According to DFT (PBE), TaWC2 [P-6m2, hexagonal] (remark: doubtful) has a mean density of states in a window of roughly ±0.4 eV centred on E_F of 0.383 states/eV per atom.
At the rev-vdW-DF2 level, a S substitutional on N in Hf4C3N [Cmmm, orthorhombic] (site fraction 1/4) shows a mean density of states in a window of roughly ±0.4 eV centred on E_F of 0.200 states/eV per atom.
At the DFT (PBEsol) level, AuSn2In2 [C222, orthorhombic] shows a mean density of states in a window of roughly ±0.4 eV centred on E_F of 0.398 states/eV per atom.
At the DFT (PBE) level, Pt4GeSi3 [Pm, monoclinic] shows a mean density of states in a window of roughly ±0.4 eV centred on E_F of 0.257 states/eV per atom.
According to DFT-LDA, Mg3Zr3Tl2 [Amm2, orthorhombic] has a mean density of states in a window of roughly ±0.4 eV centred on E_F of 0.720 states/eV per atom.
According to optB88-vdW, a neutral Ni vacancy (site 4 of 4) in Pt3Ni5Si8 [Cm] (32-atom cell) has a mean density of states in a window of roughly ±0.4 eV centred on E_F of 0.300 states/eV per atom.
At the DFT (PBEsol) level, Sn substituting for Ni in Ni2TlS2 [I4/mmm] (1 in 10) shows a mean density of states in a window of roughly ±0.4 eV centred on E_F of 0.802 states/eV per atom.
At the r2SCAN+D3(BJ) level, an In substitutional on Ag (next to 9 Ag and 3 Al) in Ag4Al [R-3m, rhombohedral] (3.57% In substitution) shows a mean density of states in a window of roughly ±0.4 eV centred on E_F of 0.273 states/eV per atom.
According to DFT (PBE), a C substitutional on As in GaInAsSb [R3m, rhombohedral] (site fraction 1/7) has a mean density of states in a window of roughly ±0.4 eV centred on E_F of 0.158 states/eV per atom.
According to DFT-LDA, a neutral Ge-site vacancy (next to 1 Ge and 3 Sn) in SnGe3 [P3m1, trigonal] (36 atoms per supercell) has a mean density of states in a window of roughly ±0.4 eV centred on E_F of 0.204 states/eV per atom.
At the DFT (r2SCAN) level, NaLiCa6N2 [P-6m2, hexagonal] shows a mean density of states in a window of roughly ±0.4 eV centred on E_F of 0.495 states/eV per atom.
At the DFT (r2SCAN) level, Y substituting for Sc in ScTe [P63/mmc] (6.25% Y) shows a mean density of states in a window of roughly ±0.4 eV centred on E_F of 0.617 states/eV per atom.
At the DFT (r2SCAN) level, a H substitutional on C in CSi3 [R-3m, rhombohedral] (site fraction 1/8) (remark: doubtful) shows a mean density of states in a window of roughly ±0.4 eV centred on E_F of 0.169 states/eV per atom.
At the r2SCAN+SOC level, Zr2CN [R-3m, rhombohedral] shows a mean density of states in a window of roughly ±0.4 eV centred on E_F of 0.258 states/eV per atom.
At the SCAN level, jacutingaite (Pt2HgSe3) shows a mean density of states in a window of roughly ±0.4 eV centred on E_F of 0.167 states/eV per atom.
At the DFT (PBEsol) level, In2CO [P-6m2, hexagonal] shows a mean density of states in a window of roughly ±0.4 eV centred on E_F of 0.099 states/eV per atom.
At the DFT (PBEsol) level, Hf2ZrC2N [C2/m, monoclinic] shows a mean density of states in a window of roughly ±0.4 eV centred on E_F of 0.207 states/eV per atom and an energy relative to the composition-weighted average of Hf2ZrN3 and Hf2ZrC3 in their C2/m forms of -54.20 meV atom⁻¹.
At the DFT-LDA level, a neutral Hf-on-Mo antisite in HfMoCN [P3m1] (36-atom cell) shows a mean density of states in a window of roughly ±0.4 eV centred on E_F of 0.404 states/eV per atom.
According to optB88-vdW, a P substitutional on S in Hf2SSeTe2 [P3m1, trigonal] (site fraction 1/4) (remark: doubtful: the average over energy may be far from the value at the Fermi level itself, and can even change the other way) has a mean density of states in a window of roughly ±0.4 eV centred on E_F of 0.373 states/eV per atom.
At the PBE+D3 level, a sheet of PbSi3C3Sn (remark: doubtful) shows a mean density of states in a window of roughly ±0.4 eV centred on E_F of 0.213 states/eV per atom.
According to DFT (r2SCAN), ScNbC2 [R-3m, rhombohedral] (-0.5% biaxial strain in the (0001) plane ({111} of the parent cubic lattice)) has a mean density of states in a window of roughly ±0.4 eV centred on E_F of 0.152 states/eV per atom.
At the SCAN level, Li5Bi [R32] shows a mean density of states in a window of roughly ±0.4 eV centred on E_F of 0.377 states/eV per atom.
At the DFT-LDA level, Ga3PAsSb [P3m1, trigonal] shows a mean density of states in a window of roughly ±0.4 eV centred on E_F of 0.052 states/eV per atom.
At the DFT (PBE) level, a neutral Ga-site vacancy (4-fold site) in GaAlNAs [P3m1, trigonal] (32 atoms per supercell) shows a mean density of states in a window of roughly ±0.4 eV centred on E_F of 0.140 states/eV per atom.